Within HSE06 with spin–orbit coupling, electrons in AuAlTe₂ in Ibam is found to have a Seebeck coefficient at 600 K (doping 1e+18 per cm³) of -402 μV/K, a Seebeck coefficient at 600 K (doping 1e+19 per cm³) of -212 μV/K and a Seebeck coefficient at 600 K (doping 1e+20 per cm³) of -72 μV/K. Within HSE06 with spin–orbit coupling, holes in Na₄SnO₃ in Cc is found to have a Seebeck coefficient at 600 K (doping 1e+18 per cm³) of 697 μV/K, a Seebeck coefficient at 600 K (doping 1e+19 per cm³) of 499 μV/K, a Seebeck coefficient at 600 K (doping 1e+20 per cm³) of 303 μV/K and a Seebeck coefficient at 600 K (doping 1e+21 per cm³) of 122 μV/K. Within HSE06 with spin–orbit coupling, holes in BaSi(PO₄)₂ in C2/m is found to have a Seebeck coefficient at 600 K (doping 1e+18 per cm³) of 752 μV/K, a Seebeck coefficient at 600 K (doping 1e+19 per cm³) of 554 μV/K, a Seebeck coefficient at 600 K (doping 1e+20 per cm³) of 356 μV/K and a Seebeck coefficient at 600 K (doping 1e+21 per cm³) of 159 μV/K. Within HSE06 with spin–orbit coupling, electrons in K2Sn2S5 in C2/c is found to have a Seebeck coefficient at 600 K (doping 1e+18 per cm³) of -588 μV/K, a Seebeck coefficient at 600 K (doping 1e+19 per cm³) of -394 μV/K, a Seebeck coefficient at 600 K (doping 1e+20 per cm³) of -218 μV/K and a Seebeck coefficient at 600 K (doping 1e+21 per cm³) of -69 μV/K. Electrons in BaLaAuSe₂S in Cmcm was studied in r²SCAN with spin–orbit coupling, where its Seebeck coefficient at 600 K (doping 1e+18 per cm³) equals -616 μV/K, its Seebeck coefficient at 600 K (doping 1e+19 per cm³) equals -418 μV/K, its Seebeck coefficient at 600 K (doping 1e+20 per cm³) equals -228 μV/K and its Seebeck coefficient at 600 K (doping 1e+21 per cm³) equals -77 μV/K. Within HSE06 with spin–orbit coupling, electrons in Na₃VOS₃ in Cmc2₁ is found to have a Seebeck coefficient at 600 K (doping 1e+18 per cm³) of -752 μV/K, a Seebeck coefficient at 600 K (doping 1e+19 per cm³) of -554 μV/K, a Seebeck coefficient at 600 K (doping 1e+20 per cm³) of -356 μV/K and a Seebeck coefficient at 600 K (doping 1e+21 per cm³) of -161 μV/K. Within HSE06 with spin–orbit coupling, holes in ZnSiAsP in I2₁2₁2₁ is found to have a Seebeck coefficient at 600 K (doping 1e+18 per cm³) of 596 μV/K, a Seebeck coefficient at 600 K (doping 1e+19 per cm³) of 401 μV/K, a Seebeck coefficient at 600 K (doping 1e+20 per cm³) of 222 μV/K and a Seebeck coefficient at 600 K (doping 1e+21 per cm³) of 94 μV/K. Within HSE06, electrons in DyPt3B in P4mm is found to have a Seebeck coefficient at 600 K (doping 1e+18 per cm³) of 3 μV/K, a Seebeck coefficient at 600 K (doping 1e+19 per cm³) of 2 μV/K, a Seebeck coefficient at 600 K (doping 1e+20 per cm³) of 2 μV/K and a Seebeck coefficient at 600 K (doping 1e+21 per cm³) of -2 μV/K.